Computed values

We ran r2SCAN+rVV10 on a shorted capacitor of polar (Pca21) Hf0.5Zr0.5O2 (001) on Ti-ended TiN(111) and under W(110) (8 cation planes thick, ordered alloy, rock-salt TiN and bcc W strained to fit the film, abrupt single-domain model, polarization counted from cubic fluorite, polarized away from the top interface, planes counted from the interface that the polarization points away from) (remark: not checked against measurements; the film became distorted at an interface) and found that its average Bader charge of the cations in cation plane 7 is 2.54 e and its average Bader charge of the cations in cation plane 8 is 1.97 e.
When a shorted MFM stack of VN(110)/o-Hf$_{0.5}$Zr$_{0.5}$O$_{2}$(001) (Pca21)/VN(110) (8 cation planes thick, ordered alloy, rock-salt VN strained to fit the film, single domain, polarization counted from cubic fluorite, planes counted from the interface that the polarization points away from) is calculated with r2SCAN+rVV10 (remark: not checked against measurements; the electrode is strained by up to 6.4%; an electrode reconstructed; an interface reacted), the average Bader charge of the cations in cation plane 7 is 2.66 e and the average Bader charge of the cations in cation plane 8 is 2.51 e.
We ran r2SCAN+rVV10 on a shorted capacitor of polar (Pca21) Hf0.5Zr0.5O2 (001) between Mo(110) electrodes (8 cation planes thick, ordered alloy, bcc Mo strained to fit the film, abrupt single-domain model, polarization counted from cubic fluorite, with 1/2 H added for each outermost cation at its top interface, polarized toward the top interface, planes counted from the interface that the polarization points away from) (remark: not checked against measurements) and found that its average Bader charge of the cations in cation plane 7 is 2.66 e and its average Bader charge of the cations in cation plane 8 is 2.36 e.
When a shorted KNbO$_{3}$ FeCAP (P4mm phase, (001) orientation) with NbO$_{2}$-terminated SrNbO$_{3}$(001) on both sides (17 cation planes thick, ending in KO, cubic perovskite SrNbO3 strained to fit the film, abrupt single-domain model, polarity named as it started, planes counted from the interface that the polarization points away from) is calculated with r2SCAN+rVV10 (remark: not checked against measurements; the film lost most of its polarization as it relaxed), the average Bader charge of the cations in cation plane 7 is 0.83 e, the average Bader charge of the cations in cation plane 8 is 2.82 e, the average Bader charge of the cations in cation plane 9 is 0.83 e, the average Bader charge of the cations in cation plane 10 is 2.80 e, the average Bader charge of the cations in cation plane 11 is 0.83 e and the average Bader charge of the cations in cation plane 12 is 2.81 e.
We ran r2SCAN+rVV10 on a shorted BaTiO$_{3}$ FeCAP (P4mm phase, (001) orientation) with RuO$_{2}$-terminated SrRuO$_{3}$(001) on both sides (t$_{FE}$ = 17 cation layers, BaO-terminated, film strain ε$_{xx}$ = ε$_{yy}$ = -1%, cubic perovskite SrRuO$_{3}$ strained to the FE lattice, sharp interfaces, single domain, layer index starting at the interface at the tail of P) (remark: not checked against measurements) and found that its average Bader charge of the cations in cation plane 7 is 1.56 e, its average Bader charge of the cations in cation plane 8 is 2.30 e, its average Bader charge of the cations in cation plane 9 is 1.56 e, its average Bader charge of the cations in cation plane 10 is 2.29 e, its average Bader charge of the cations in cation plane 11 is 1.56 e and its average Bader charge of the cations in cation plane 12 is 2.30 e.
When an MFM capacitor at V = 0 (film: Pca21 Hf$_{0.5}$Zr$_{0.5}$O$_{2}$ (001), both electrodes: W (110)) (8 cation planes thick, ordered alloy, bcc W strained to fit the film, abrupt single-domain model, polarization counted from cubic fluorite, with 1/2 O added and 1/2 H added for each outermost cation at its top interface, polarized toward the top interface, planes counted from the interface that the polarization points away from) is calculated with r2SCAN+rVV10 (remark: not checked against measurements), the average Bader charge of the cations in cation plane 7 is 2.67 e and the average Bader charge of the cations in cation plane 8 is 2.52 e.
We ran r2SCAN+rVV10 on a shorted capacitor of wurtzite AlN (0001) between Nb-ended NbN(111) electrodes (8 cation planes thick, rock-salt NbN strained to fit the film, abrupt single-domain model, planes counted from the interface that the polarization points away from) (remark: not checked against measurements; an electrode reconstructed) and found that its average Bader charge of the cations in cation plane 7 is 2.40 e and its average Bader charge of the cations in cation plane 8 is 1.69 e.
We ran r2SCAN+rVV10 on a ferroelectric o-phase (Pca21) Hf$_{0.5}$Zr$_{0.5}$O$_{2}$ (001) layer between two grounded Ti-terminated TiN (111) contacts (8 cation planes thick, ordered alloy, rock-salt TiN strained to fit the film, abrupt single-domain model, polarization counted from cubic fluorite, polarized from bottom to top, with one O vacancy between cation planes 4 and 5 from the bottom, on a site that is threefold in the bulk, one per 79 Å², neutral cell, planes counted from the interface that the polarization points away from) (remark: not checked against measurements; the film became distorted at an interface) and found that its average Bader charge of the cations in cation plane 7 is 2.54 e and its average Bader charge of the cations in cation plane 8 is 1.96 e.